Computed values

## amorphous HfO2 with 6.7 OH per nm², reaction Hf(NMe2)4 → HfC8H24N4(H)* (in which the surface's O-H bond parts, with what it took from the surface in brackets; Hf(NMe2)4 = tetrakis(dimethylamido)hafnium) at a full inhibitor layer of (dimethylamino)trimethylsilane (bound by SiMe3(NMe2) + H* → SiC3H9* + C2H7N; 2.5 per nm²), 1.19 nm² cell
r2SCAN+rVV10 results
remark: one patch of a glass that a learned potential made
reacting N-H distance at the transition state: 1.34 angstrom
reacting O-H distance at the transition state: 1.20 angstrom